DFT results

1. In2Ga13RhO24 (P1), wavelength: 405, thickness: 1000, diameter: 30, bias: 2, gap: own, bands: semilocal: r2SCANh, with r2SCAN's spin-orbit correction calculated photodiode E$_{g}$ 2.70 eV
2. Ga$_{2}$AlN$_{3}$ (#36), wavelength: 266, thickness: 1000, diameter: 30, bias: 2, gap: HSE06, bands: semilocal: HSE06, with r2SCAN's spin-orbit correction calculated photodiode E$_{g}$ 3.94 eV